TaNi5 [F-43m], Cu substituting for Ni (16-fold site), 1 in 20 by r²SCAN => density of states within about 0.4 eV of the Fermi level 0.744 states/eV per atom
tetragonal Ta3B2 [P4/mbm, tetragonal], boron-site phosphorus (P_B), 1 in 12 by DFT-LDA => density of states within about 0.4 eV of the Fermi level 0.260 states/eV per atom